Q: What does SCAN give for AuPbBi (Fddd, no. 70) (remark: doubtful: it includes the strain energy of another functional's geometry)?
A: The energy relative to the P3m1 phase is 73.68 meV per atom.

Q: What does DFT-PBEsol give for magnesium sulphide (F4̄3m, no. 216)?
A: The energy relative to the P3m1 phase is 2.31 meV per atom.

Q: What does DFT-PBEsol give for zinc-blende CdS (F-43m)?
A: The energy relative to the P3m1 phase is -0.14 meV per atom.

Task: estimate the DFT-PBEsol result for PbHgSe₂ (P3̄m1, no. 164).
Answer: energy relative to the P3m1 phase 47.71 meV per atom

Task: estimate the DFT-PBEsol result for SnC (P63mc).
Answer: energy relative to the P3m1 phase -0.84 meV per atom

Task: estimate the DFT-PBEsol result for ScAgSe2 (P212121).
Answer: energy relative to the P3m1 phase -20.61 meV per atom

Q: What does DFT-PBEsol give for beta-mercuric sulfide (F4̄3m, no. 216)?
A: The energy relative to the P3m1 phase is -1.95 meV per atom.

Q: What does DFT-r2SCAN give for 15R-zinc(II) sulfide?
A: The energy relative to the P3m1 phase is 0.28 meV per atom.

Q: What does SCAN give for ordered Si₀.₅Sn₀.₅ (F4̄3m, no. 216) (remark: doubtful: it includes the strain energy of another functional's geometry)?
A: The energy relative to the P3m1 phase is 4.12 meV per atom.

Task: estimate the LDA+U result for cuprous hexafluoroantimonate (P3̄1c, no. 163) (remark: doubtful: it includes the strain energy of another functional's geometry).
Answer: energy relative to the P3m1 phase -113.9 meV per atom